Computed values

[r²SCAN] SrS3 (P-421m): E_form = -1.2 eV atom⁻¹
[r2SCAN+rVV10] SrGeSe2 (Pnma): E_form = -1.2 eV atom⁻¹